First-principles data

* N on O's site in amorphous InGaZnO4 of low density (5.24 g/cm³), at an O site originally bonded to Ga at 1.86 Å, Ga at 1.90 Å, Zn at 2.03 Å, Zn at 2.27 Å: HSE06 (remark: a learned potential made the glass; not checked against measurements, and a related check on crystals missed; a single hole may be bound too weakly; one site in one model; includes a lasting rearrangement of the glass) effective correlation energy U 0.20 eV
* interstitial oxygen in amorphous indium gallium oxide (In:Ga = 1:1), site relaxing to a peroxide at q = 0, d(O–Ga) = 1.92 Å and d(O–In) = 2.27 Å on the first O, d(O–Ga) = 1.91, 2.05 Å on the second: r²SCAN (remark: a learned potential made the glass; not checked against measurements, and a related check on crystals missed; a single hole may be bound too weakly; one site in one model) effective correlation energy U -0.55 eV
* N on O's site in amorphous Ga-Zn oxide (Ga:Zn = 5:1), at an O site originally bonded to Ga at 1.82 Å, Ga at 1.84 Å, Ga at 1.95 Å: DD-PBE0 (remark: a learned potential made the glass; not checked against measurements, and a related check on crystals missed; a single hole may be bound too weakly; one site in one model; may include the glass's own relaxation; includes a lasting rearrangement of the glass) effective correlation energy U -0.69 eV
* C-for-Si substitution in the near-interface region of SiO2 on polar-oriented 4H-SiC, Si-terminated (0001) 4H-SiC/SiO2 interface 1, site 3.2 Å from it on the 4H-SiC side, bonded to 4 C: HSE06 (remark: one site in one model; this method missed its lab check) effective correlation energy U for defect charge q = 0 3.74 eV
* interstitial oxygen in amorphous gallium zinc oxide (Ga:Zn = 1:2), peroxide site, distances for charge 0: r(Zn–O_a) = 1.92, 2.08 Å, r(Ga–O_b) = 1.88 Å, r(Zn–O_b) = 2.03 Å: DD-PBE0 (remark: a learned potential made the glass; not checked against measurements, and a related check on crystals missed; a single hole may be bound too weakly; one site in one model; includes a lasting rearrangement of the glass) effective correlation energy U -0.37 eV
* O-site N dopant in amorphous InGaZnO (In/Ga/Zn = 4/1/1), O site, d(In–O) = 2.11, 2.11, 2.11 Å in the defect-free cell: HSE06 (remark: a learned potential made the glass; not checked against measurements, and a related check on crystals missed; a single hole may be bound too weakly; one site in one model; may include the glass's own relaxation) effective correlation energy U 0.46 eV
* N on O's site in amorphous In-Ga-Zn oxide (In:Ga:Zn = 3:2:1), at an O site originally bonded to Ga at 1.87 Å, Zn at 2.04 Å, Zn at 2.09 Å, In at 2.10 Å: HISS (remark: a learned potential made the glass; not checked against measurements, and a related check on crystals missed; a single hole may be bound too weakly; one site in one model; includes a lasting rearrangement of the glass) effective correlation energy U 0.05 eV
* O-site N dopant in amorphous InGaZnO (In/Ga/Zn = 10/1/1), O site, d(In–O) = 2.07, 2.10, 2.16 Å in the defect-free cell: DD-PBE0 (remark: a learned potential made the glass; not checked against measurements, and a related check on crystals missed; a single hole may be bound too weakly; one site in one model) effective correlation energy U 1.19 eV
* V_O near the interface of amorphous SiO2 deposited on monolayer MoS2, at a depth of 1.8 Å in amorphous SiO2 from interface 1, 2-fold coordinated by Si: r2SCAN+rVV10 (remark: one site in one model; includes a wider rearrangement of the stack; not converged with the cell's size; the same calculation in HSE06 missed its lab check) effective correlation energy U for defect charge q = +1 -1.50 eV
* interstitial O2 molecule in a-InGaZnO of composition In:Ga:Zn = 1:3:2, at the edge of a void, where it stays an S = 1 O2 molecule at net charge 0, neither O attached to a metal atom: DD-PBE0 (remark: a learned potential made the glass; not checked against measurements, and a related check on crystals missed; one site in one model) effective correlation energy U 0.02 eV
* interstitial H near a-SiO2 on a-InGaZnO4, model 2, 0.4 Å from interface 2 in a-SiO2, bonded to 1 O for q = +1 and to 1 Zn for q = -1: HISS (remark: one site in one model; the H stays a proton, with its electrons on the stack's own atoms; its depth differs with its charge; the same calculation in HSE06 missed its lab check) effective correlation energy U for defect charge q = 0 -2.99 eV
* N_O defect in a-In-Zn-O (In/Zn = 1/5), O site, d(O–Zn) = 1.96, 1.99, 2.01, 2.09 Å in the pristine structure: HSE06 (remark: a learned potential made the glass; not checked against measurements, and a related check on crystals missed; a single hole may be bound too weakly; one site in one model) effective correlation energy U -0.36 eV